* amorphous Ta2O5 with 4.7 OH per nm², carrying the product of Ru(PhEt)(Et-chd) → RuC8H12* + C8H10* (and then C8H10 leaves to the gas), reaction Ru(Et-chd)* + H2 → Ru(H2)* + Et-chd (with the co-reactant's H-H bond parted), lateral cell area: 1.27 nm²: rev-vdW-DF2//r2SCAN+rVV10 (remark: not checked against measurements; a barrierless path may exist; a higher saddle may lie on the way; a lower path may exist; one patch of a glass that a learned potential made; the precursor's own reaction is doubtful; the slab has a lower form) saddle-point energy relative to the isolated reactants 1.27 eV
* a-HfO<sub>2</sub> slab with 6.7 surface OH per nm², tetrakis(dimethylamido)hafnium adsorbed on a full inhibitor layer of butyl(dimethylamino)dimethylsilane (bound by SiMe2(nBu)(NMe2) + H* → SiC6H15* + C2H7N; 2.5 per nm²), lateral cell area: 1.19 nm²: HSE06-D3(BJ)//r2SCAN+rVV10 (remark: not checked against measurements; one patch of a glass that a learned potential made) molecular adsorption energy (negative if bound) -0.84 eV
* bare TiN(100) slab, reaction MoCl5 → MoCl4* + Cl* at a full inhibitor layer of phenylphosphonic acid (bound by PhPO3H2 → PC6H6O3* + ½ H2; 4.5 per nm²), less one molecule per cell,, lateral cell area: 1.78 nm²: r2SCAN+rVV10 (remark: not checked against measurements; from a constrained structure, not a true saddle; the top may be a constrained point on the way into the layer) saddle-point energy relative to the isolated reactants -1.53 eV, ΔE<sub>TS</sub>, inhibited minus uninhibited surface, each at its best site 4.10 eV
* clean (111) facet of Cu, reaction Ta(NtBu)(NMe2)3 → Ta(NtBu)(NMe2)2* + NMe2* (Ta(NtBu)(NMe2)3 = (tert-butylimido)tris(dimethylamido)tantalum), lateral cell area: 1.48 nm²: RPBE//r2SCAN+rVV10 (remark: not checked against measurements) reaction energy to the adsorbed products relative to the separated reactants (annealed surface) 1.34 eV